Calculations on an extra Zn atom in amorphous GeO2 (mean over cells' lowest sites) with PBEsol on r²SCAN geometries (remark: not checked against measurements; a learned potential made the glass) yield a charge-state transition level (+2/0) referenced to the VBM of 1.87 eV.
With RPBE ΔSCF on r²SCAN+rVV10 geometries, we obtain for a surface Cu atom (bonded to 9 Cu, and to W of the adsorbate; 0.3 Å below the adsorbate-free surface's top heavy atom) beside the adsorbed product of the step WCl5 → WCl4* + Cl* on bare Cu(100) (coverage 0.99 per nm²) (remark: its lab check passed, but had no case like this; may be in another magnetic state; the product may have lower forms) an EB(Cu 2p3/2) (EF = 0, calibrated to one experimental line) of 932.96 eV and a XPS chemical shift of Cu 2p3/2 from the substrate component of 0.15 eV.
With PBEsol on HSE06 geometries, we obtain for a pair made of substitutional Bi and substitutional S in Ge (at the measured lattice, charge 0, spin 1/2, about Cs symmetry, nucleus: Bi with 3 Ge at 2.69 to 2.72 Å, part of the defect, 3.58 Å from the atom with the most spin) (remark: this charge is never the stable one; sensitive to the k-mesh; the isotropic part lacks core polarization) an isotropic ²⁰⁹Bi hyperfine coupling a of 200 MHz and an anisotropic ²⁰⁹Bi hyperfine constant b (A∥ = a + 2b) of -2.58 MHz.
Calculations on a short-circuited metal-ferroelectric-metal capacitor with (001)-oriented Pca21 Hf0.5Zr0.5O2 and RuAl(110) electrodes (8 cation planes thick, ordered alloy, CsCl-type RuAl strained to fit the film, abrupt single-domain model, polarization counted from cubic fluorite, with 1/2 O added and 1/2 H added for each outermost cation at its top interface, polarized toward the top interface) with RPBE on r²SCAN+rVV10 geometries (remark: not checked against measurements; includes any change in the interface's reconstruction) yield a reaction energy for hydroxylating the stoichiometric interface from O2 and H2 at 0 K, uncorrected of -3.53 eV per OH added.
Calculations on an O atom (bonded to 3 In and 1 Ga at 1.94 to 2.27 Å) in amorphous In-Ga oxide (In:Ga = 2:1) (defect-free, quenched sample 3) with r²SCAN (remark: such values missed their lab check; a learned potential made the glass; the sign means little, as η is near 1) yield a ¹⁷O QCC (C_Q) of 2.01 MHz and an asymmetry parameter η of the electric field gradient tensor of 0.94.
Calculations on the reactant complex of the gas-phase abstraction Ir(Me-amd)(CO)2 + Cl → Ir(CH3NC(CH2)NCH3)(CO)2 + HCl (doublet; Me-amd: N,N'-dimethylacetamidinate) with r²SCAN-D4//ωB97X-D3(BJ) (remark: not checked against measurements) yield a ΔH(298 K) relative to separated reactants of -192.4 kJ/mol.
With r²SCAN, we obtain for a pair made of a C atom occupying a N lattice site and a Sc atom occupying an Al lattice site in AlN (lowest-energy configuration for each charge state) (remark: the pair may not be bound; not checked against measurements) a relaxation volume at charge -1, Fermi level at the top of the valence band of 10.8 Å³, a relaxation volume in charge state -1 with the Fermi level at the conduction band minimum of 4.1 Å³, a strain derivative of the defect formation energy, dE_f/dε, for biaxial tension in the (001) plane, q = -1, EF at the VBM of -411 meV/% and a formation energy change per unit tensile strain under [100] uniaxial stress, q = -1, EF at the valence band maximum of -147 meV/%.
Calculations on interstitial O in Mo2C [Pbcn] (another low site, O next to 6 Mo and 2 C, 2.04 Å from the nearest ideal Mo site) with r²SCAN+rVV10 on rescaled r²SCAN geometries (remark: not checked against measurements; the lowest interstitial has a host atom off its site, which may take a high barrier to reach) yield an E − E_min, E_min being r2SCAN's most stable O site (4 Mo neighbours, host C off its ideal sites), without zero-point correction of 0.09 eV.
Calculations on wurtzite AlN with Dy on 25% of the cation sites (stress-free, one quasi-random Al36Dy12N48 cell, uniform polarization reversal through the layered hexagonal structure) with GGA-PBEsol (remark: not checked against measurements) yield an energy barrier for polarization reversal of 204.7 meV per formula unit, an energy of the polarization-reversed state with respect to the starting state, for a fixed dopant arrangement of 9.7 meV per formula unit and a switched charge density along c divided by two (Ps) of 112.7 μC/cm².
With harmonic transition-state theory on rev-vdW-DF2, we obtain for detachment of the CCHCHCHCH ring from Ir(cyclo[CCHCHCHCH])(CO)2* on Ir(211), with the ring and Ir(CO)2 both remaining adsorbed (remark: this method missed its lab check on barriers; an adsorbate's ring lies on the surface, and has nearly left its metal; no saddle, and the path may rise further) a log₁₀ of the forward rate constant kf (s⁻¹) at 200 °C of 7.4, a log₁₀ of the forward rate constant kf (s⁻¹) at 300 °C of 8.3 and a log₁₀ of the forward rate constant kf (s⁻¹) at 400 °C of 8.9.
With r²SCAN, we obtain for a Ga atom (neighbours O at 1.88, 1.88, 2.04 and 2.05 Å; H at 1.55 Å; nearest metal Ga at 2.89 Å; 1.55 Å from the defect) at an O vacancy holding one H (charge -1; as H on metal; the missing O was bonded to 3 Ga; nearest metals Ga at 1.5 Å, Ga at 1.8 Å, Ga at 2.2 Å, Ga at 3.3 Å and Ga at 3.4 Å) in amorphous-phase Ga2O3 (remark: such values missed their lab check; a learned potential made the glass; metals trap two of the electrons) a nuclear quadrupole coupling constant C_Q of ⁷¹Ga of -22.8 MHz and an asymmetry parameter η of the electric field gradient tensor of 0.71.
Calculations on an In atom (bonded to 5 O and 1 H; to 6 O without the defect; 1.94 Å from the defect) at interstitial H (charge -1; as H on metal; nearest metals In at 1.9 Å, In at 1.9 Å, In at 2.4 Å, In at 3.1 Å and In at 3.2 Å) in amorphous In-Ga-O with In:Ga = 3:1 with r²SCAN (remark: not checked against measurements; a learned potential made the glass; usually not the lowest form at this charge; without the cell's charged background, about 0.2 eV higher per unit of positive charge; with the core hole its sign may differ) yield an initial-state In 1s core-level shift (CLS) from the mean In binding energy in the defect-free film of -0.46 eV and a defect-induced initial-state shift in the In 1s binding energy of the same atom of -0.17 eV.
With DD-r²SCAN, we obtain for a pair made of a Mg atom occupying a Hf lattice site and the H interstitial in HfZrO4 [Pc, no. 7] (M_tot = 1 μ_B at q = 0, M_tot = 0 μ_B at q = -1, metastable state at q = 0) (remark: one charge is never the lowest (negative U); from an extrapolated curve; such values missed their lab check) a reorganisation energy λ for q = 0, starting at the q = -1 equilibrium geometry of 1.20 eV and a Huang–Rhys factor on the q = 0 potential energy surface, starting from the q = -1 structure of 35.
Calculations on random substitution of molybdenum by rhenium in Mo [Im-3m, no. 229] (6.0 defects per 100 lattice sites) with GGA-PBEsol yield a smallest nearest-neighbour separation between rhenium atoms of 2.70 angstrom, a d_min(Re–Mo) of 2.69 angstrom and a smallest nearest-neighbour separation between molybdenum atoms of 2.68 angstrom.
With r²SCAN+rVV10, we obtain for ferroelectric orthorhombic Hf0.5Zr0.5O2 (space group Pca21) with 3.12% of the anion sites occupied by N and 3.12% by F (zero pressure, one Hf16Zr16O60N2F2 SQS) (remark: not checked against measurements) a lattice constant a of 5.251 angstrom, a lattice constant b of 5.048 angstrom and a c of 5.079 angstrom.
With transition-state theory on PBEsol with r²SCAN+rVV10's prefactor, we obtain for an isolated Sn adatom at the A-type step (square microfacet) of Zn(0001) (remark: the same calculation in r2SCAN+rVV10 missed its lab check on barriers; the prefactor is assumed, and may be tenfold off; only a scale, as the barrier is under 3 kT) a rate constant k(25 °C) per path for descent of the step by the exchange mechanism of 1.9e+12 s⁻¹, a rate constant k(100 °C) per path for descent of the step by the exchange mechanism of 2e+12 s⁻¹, a rate constant k(250 °C) per path for descent of the step by the exchange mechanism of 2e+12 s⁻¹ and a rate constant k(400 °C) per path for descent of the step by the exchange mechanism of 2e+12 s⁻¹.